Formula	Case	Functional	Remark	Result
gaseous Ni(iPr-amd)	name: (N,N'-diisopropylacetamidinato)nickel	PBE0-D3(BJ)//ωB97X-D3(BJ)	not checked against measurements; lacks the spin-orbit correction; not a one-electron transition, so may not be a spectrum's first strong band	vertical detachment energy of the isomerized anion 1.44 eV
gaseous (CF3)2C=CH2	name: hexafluoroisobutene	B2GP-PLYP-D3(BJ)//ωB97X-D3(BJ)	not checked against measurements	first VDE of the corresponding monoanion 0.90 eV
gaseous ZrCl2I	name: dichloroiodozirconium	ωB97M-V//ωB97X-D3(BJ)	not checked against measurements; a ground state's spin is unsure; probably a little low, as the bonds to iodine come out too short	first VDE of the corresponding monoanion 1.80 eV
gaseous MnCp2	name: bis(cyclopentadienyl)manganese	B2GP-PLYP-D3(BJ)//ωB97X-D3(BJ)	not checked against measurements	first VDE of the corresponding monoanion 1.32 eV
gaseous AlF3(PMe3)	name: trifluoro(trimethylphosphine)aluminium	r2SCAN-D4//ωB97X-D3(BJ)	not checked against measurements; the ion is at best metastable	vertical electron detachment energy of the weakly bound anionic fragment complex 2.52 eV
gaseous Hf(SiMe3)(OMe)3	name: trimethoxo(trimethylsilyl)hafnium	r2SCAN-D4//ωB97X-D3(BJ)	not checked against measurements; the ion is at best metastable	first VDE of the corresponding monoanion 0.76 eV
gaseous C2F3Cl	name: chlorotrifluoroethylene	CCSD(T)//ωB97X-D3(BJ)	not checked against measurements	first VDE of the corresponding monoanion 2.83 eV
gaseous HfEtCl	name: chloro(ethyl)hafnium	PBE0-D3(BJ)//ωB97X-D3(BJ)	not checked against measurements	first VDE of the corresponding monoanion 0.91 eV